First-principles data

Formula & Space group & System & Functional & Remark & Result \\
\hline
Y$_3$Os$_8$B$_6$ & Fmmm, #69 & r2SCAN-relaxed structure, a < b < c & LAK & - & ρλ along the a axis at constant λ 15.2 ×10⁻¹⁶ Ω m²; resistivity–mean free path product for transport along b, constant-λ approximation 18.2 ×10⁻¹⁶ Ω m²; ρ₀λ product along c (constant mean free path approximation) 15.5 ×10⁻¹⁶ Ω m²; ρ$_{0λ}$ from the directionally averaged conductivity in the constant-mean-free-path approximation 16.2 ×10⁻¹⁶ Ω m² \\
Rh5Ge3 & Pbam & r2SCAN structure, axes c < a < b & GGA-PBEsol & - & ρλ along the a axis at constant λ 19.1 ×10⁻¹⁶ Ω m²; resistivity–mean free path product for transport along b, constant-λ approximation 28.9 ×10⁻¹⁶ Ω m²; ρ₀λ product along c (constant mean free path approximation) 15.8 ×10⁻¹⁶ Ω m²; ρ$_{0λ}$ from the directionally averaged conductivity in the constant-mean-free-path approximation 20.0 ×10⁻¹⁶ Ω m² \\
CaPdCd2 & Pnma & r2SCAN structure, axes c < a < b & r²SCAN & - & ρλ along the a axis at constant λ 16.7 ×10⁻¹⁶ Ω m²; resistivity–mean free path product for transport along b, constant-λ approximation 13.7 ×10⁻¹⁶ Ω m²; ρ₀λ product along c (constant mean free path approximation) 19.3 ×10⁻¹⁶ Ω m²; ρ$_{0λ}$ from the directionally averaged conductivity in the constant-mean-free-path approximation 16.2 ×10⁻¹⁶ Ω m² \\
Mg4Rh7P6 & Im-3m & r2SCAN structure & HSE & - & ρ₀λ figure of merit in the constant-mean-free-path approximation 31.4 ×10⁻¹⁶ Ω m² \\
LiSr$_2$Ge$_3$ & Pnnm, #58 & r²SCAN geometry, c < a < b setting & r²SCAN & - & ρλ along the a axis at constant λ 81.0 ×10⁻¹⁶ Ω m²; resistivity–mean free path product for transport along b, constant-λ approximation 1240 ×10⁻¹⁶ Ω m²; ρ₀λ product along c (constant mean free path approximation) 20.6 ×10⁻¹⁶ Ω m²; ρ$_{0λ}$ from the directionally averaged conductivity in the constant-mean-free-path approximation 48.6 ×10⁻¹⁶ Ω m² \\
BaNb$_7$O$_9$ & P4/mmm, #123 & r2SCAN-relaxed structure & GGA-PBEsol & - & ρλ along the a axis at constant λ 17.3 ×10⁻¹⁶ Ω m²; ρ₀λ product along c (constant mean free path approximation) 56.9 ×10⁻¹⁶ Ω m²; ρ$_{0λ}$ from the directionally averaged conductivity in the constant-mean-free-path approximation 22.6 ×10⁻¹⁶ Ω m² \\
ScNi$_4$As$_2$ & P4$_2$/mnm, #136 & r2SCAN-relaxed structure & LAK & - & ρλ along the a axis at constant λ 23.8 ×10⁻¹⁶ Ω m²; ρ₀λ product along c (constant mean free path approximation) 10.7 ×10⁻¹⁶ Ω m²; ρ$_{0λ}$ from the directionally averaged conductivity in the constant-mean-free-path approximation 16.9 ×10⁻¹⁶ Ω m² \\
rock-salt HfN & - & - & RPBE & not checked against measurements; the phonons aren't converged & ρ₀λ figure of merit in the constant-mean-free-path approximation 6.72 ×10⁻¹⁶ Ω m² \\
HfGa$_2$ & I4$_1$/amd, #141 & r2SCAN-relaxed structure & HSE & - & ρλ along the a axis at constant λ 15.6 ×10⁻¹⁶ Ω m²; ρ₀λ product along c (constant mean free path approximation) 30.5 ×10⁻¹⁶ Ω m²; ρ$_{0λ}$ from the directionally averaged conductivity in the constant-mean-free-path approximation 18.6 ×10⁻¹⁶ Ω m² \\
NiB & Cmcm, #63 & r2SCAN cell and atomic positions, with b > c > a & GGA-PBEsol & - & ρλ along the a axis at constant λ 14.9 ×10⁻¹⁶ Ω m²; resistivity–mean free path product for transport along b, constant-λ approximation 11.0 ×10⁻¹⁶ Ω m²; ρ₀λ product along c (constant mean free path approximation) 8.71 ×10⁻¹⁶ Ω m²; ρ$_{0λ}$ from the directionally averaged conductivity in the constant-mean-free-path approximation 11.0 ×10⁻¹⁶ Ω m² \\
rock-salt TiC & Fm-3m & r2SCAN structure & HSE & - & ρ₀λ figure of merit in the constant-mean-free-path approximation 23.6 ×10⁻¹⁶ Ω m² \\
C14 Laves phase BaMg$_2$ & - & r2SCAN-relaxed structure & r²SCAN + spin-orbit coupling & - & ρλ along the a axis at constant λ 18.2 ×10⁻¹⁶ Ω m²; ρ₀λ product along c (constant mean free path approximation) 57.8 ×10⁻¹⁶ Ω m²; ρ$_{0λ}$ from the directionally averaged conductivity in the constant-mean-free-path approximation 23.6 ×10⁻¹⁶ Ω m² \\
PtSbSe & P213 & r2SCAN structure & GGA-PBEsol & - & ρ₀λ figure of merit in the constant-mean-free-path approximation 20.5 ×10⁻¹⁶ Ω m² \\
D022 Al$_3$Ta & I4/mmm, #139 & r2SCAN-relaxed structure & r²SCAN + spin-orbit coupling & - & ρλ along the a axis at constant λ 78.1 ×10⁻¹⁶ Ω m²; ρ₀λ product along c (constant mean free path approximation) 73.3 ×10⁻¹⁶ Ω m²; ρ$_{0λ}$ from the directionally averaged conductivity in the constant-mean-free-path approximation 76.4 ×10⁻¹⁶ Ω m² \\
Y$_2$Pt & Pnma, #62 & structure optimized with r2SCAN, axes chosen so that c > a > b & r²SCAN & - & ρλ along the a axis at constant λ 36.7 ×10⁻¹⁶ Ω m²; resistivity–mean free path product for transport along b, constant-λ approximation 14.6 ×10⁻¹⁶ Ω m²; ρ₀λ product along c (constant mean free path approximation) 22.6 ×10⁻¹⁶ Ω m²; ρ$_{0λ}$ from the directionally averaged conductivity in the constant-mean-free-path approximation 21.4 ×10⁻¹⁶ Ω m² \\
Ni$_3$Sn & Pmmn, #59 & r2SCAN cell and atomic positions, with b > c > a & LAK & - & ρλ along the a axis at constant λ 8.89 ×10⁻¹⁶ Ω m²; resistivity–mean free path product for transport along b, constant-λ approximation 12.8 ×10⁻¹⁶ Ω m²; ρ₀λ product along c (constant mean free path approximation) 9.75 ×10⁻¹⁶ Ω m²; ρ$_{0λ}$ from the directionally averaged conductivity in the constant-mean-free-path approximation 10.2 ×10⁻¹⁶ Ω m² \\
A15 Mo3Sn & Pm-3n & - & r²SCAN + spin-orbit coupling & not checked against measurements & ρ₀λ figure of merit in the constant-mean-free-path approximation 10.0 ×10⁻¹⁶ Ω m² \\
RhB & P63/mmc & - & HSE & not checked against measurements & ρλ along the a axis at constant λ 25.3 ×10⁻¹⁶ Ω m²; ρ₀λ product along c (constant mean free path approximation) 13.6 ×10⁻¹⁶ Ω m²; orientation-averaged ρ₀λ figure of merit in the constant-mean-free-path approximation 19.6 ×10⁻¹⁶ Ω m² \\
CrB-type YSi & Cmcm & r2SCAN structure, axes c < a < b & r²SCAN & - & ρλ along the a axis at constant λ 58.8 ×10⁻¹⁶ Ω m²; resistivity–mean free path product for transport along b, constant-λ approximation 33.4 ×10⁻¹⁶ Ω m²; ρ₀λ product along c (constant mean free path approximation) 8.20 ×10⁻¹⁶ Ω m²; ρ$_{0λ}$ from the directionally averaged conductivity in the constant-mean-free-path approximation 17.8 ×10⁻¹⁶ Ω m² \\
YNi$_2$Si$_2$ & I4/mmm, #139 & - & GGA-PBEsol & not checked against measurements & ρλ along the a axis at constant λ 11.5 ×10⁻¹⁶ Ω m²; ρ₀λ product along c (constant mean free path approximation) 7.94 ×10⁻¹⁶ Ω m²; orientation-averaged ρ₀λ figure of merit in the constant-mean-free-path approximation 10.0 ×10⁻¹⁶ Ω m² \\
Ta2OsB2 & P4/mnc & r2SCAN structure & LAK & - & ρλ along the a axis at constant λ 19.0 ×10⁻¹⁶ Ω m²; ρ₀λ product along c (constant mean free path approximation) 16.0 ×10⁻¹⁶ Ω m²; ρ$_{0λ}$ from the directionally averaged conductivity in the constant-mean-free-path approximation 17.9 ×10⁻¹⁶ Ω m² \\
NbOsTe$_4$ & Pmn2$_1$, #31 & r2SCAN-relaxed structure, a < b < c & r²SCAN & without dispersion, so weakly bound layers or chains may lie too far apart & ρλ along the a axis at constant λ 28.4 ×10⁻¹⁶ Ω m²; resistivity–mean free path product for transport along b, constant-λ approximation 97.4 ×10⁻¹⁶ Ω m²; ρ₀λ product along c (constant mean free path approximation) 175 ×10⁻¹⁶ Ω m²; ρ$_{0λ}$ from the directionally averaged conductivity in the constant-mean-free-path approximation 58.6 ×10⁻¹⁶ Ω m² \\
Ba4Bi3 & I-43d & r2SCAN structure & LAK & without dispersion, so weakly bound layers or chains may lie too far apart & ρ₀λ figure of merit in the constant-mean-free-path approximation 44.5 ×10⁻¹⁶ Ω m² \\
NiAs-type PtBi & P63/mmc & - & TASK & not checked against measurements & ρλ along the a axis at constant λ 8.98 ×10⁻¹⁶ Ω m²; ρ₀λ product along c (constant mean free path approximation) 12.5 ×10⁻¹⁶ Ω m²; orientation-averaged ρ₀λ figure of merit in the constant-mean-free-path approximation 9.91 ×10⁻¹⁶ Ω m² \\
bcc Ca & - & - & HSE & not checked against measurements; the lattice has imaginary phonons at 295 K in one or more functionals & ρ₀λ figure of merit in the constant-mean-free-path approximation 10.4 ×10⁻¹⁶ Ω m² \\
MgRh$_6$As$_4$ & P-6m2, #187 & r2SCAN-relaxed structure & LAK & - & ρλ along the a axis at constant λ 23.2 ×10⁻¹⁶ Ω m²; ρ₀λ product along c (constant mean free path approximation) 21.7 ×10⁻¹⁶ Ω m²; ρ$_{0λ}$ from the directionally averaged conductivity in the constant-mean-free-path approximation 22.7 ×10⁻¹⁶ Ω m² \\
rutile TaO2 & P42/mnm & r2SCAN structure & GGA-PBEsol & the lattice has imaginary phonons at 295 K in one or more functionals & ρλ along the a axis at constant λ 20.0 ×10⁻¹⁶ Ω m²; ρ₀λ product along c (constant mean free path approximation) 6.15 ×10⁻¹⁶ Ω m²; ρ$_{0λ}$ from the directionally averaged conductivity in the constant-mean-free-path approximation 11.4 ×10⁻¹⁶ Ω m² \\
La3HfBi5 & P63/mcm & r2SCAN structure & r²SCAN + spin-orbit coupling & without dispersion, so weakly bound layers or chains may lie too far apart & ρλ along the a axis at constant λ 94.6 ×10⁻¹⁶ Ω m²; ρ₀λ product along c (constant mean free path approximation) 18.8 ×10⁻¹⁶ Ω m²; ρ$_{0λ}$ from the directionally averaged conductivity in the constant-mean-free-path approximation 40.3 ×10⁻¹⁶ Ω m² \\
TaReSi & P-62m, #189 & r2SCAN-relaxed structure & r²SCAN & - & ρλ along the a axis at constant λ 20.9 ×10⁻¹⁶ Ω m²; ρ₀λ product along c (constant mean free path approximation) 12.0 ×10⁻¹⁶ Ω m²; ρ$_{0λ}$ from the directionally averaged conductivity in the constant-mean-free-path approximation 16.8 ×10⁻¹⁶ Ω m² \\
ScPt$_2$Sn & Fm-3m, #225 & r2SCAN-relaxed structure & GGA-PBEsol & the lattice has imaginary phonons at 295 K in one or more functionals & ρ₀λ figure of merit in the constant-mean-free-path approximation 10.2 ×10⁻¹⁶ Ω m² \\
D024 HfPd3 & P63/mmc & r2SCAN structure & r²SCAN + spin-orbit coupling & - & ρλ along the a axis at constant λ 47.5 ×10⁻¹⁶ Ω m²; ρ₀λ product along c (constant mean free path approximation) 28.5 ×10⁻¹⁶ Ω m²; ρ$_{0λ}$ from the directionally averaged conductivity in the constant-mean-free-path approximation 38.9 ×10⁻¹⁶ Ω m² \\
YRh$_5$ & P6/mmm, #191 & r2SCAN-relaxed structure & r²SCAN + spin-orbit coupling & - & ρλ along the a axis at constant λ 9.37 ×10⁻¹⁶ Ω m²; ρ₀λ product along c (constant mean free path approximation) 6.10 ×10⁻¹⁶ Ω m²; ρ$_{0λ}$ from the directionally averaged conductivity in the constant-mean-free-path approximation 7.95 ×10⁻¹⁶ Ω m² \\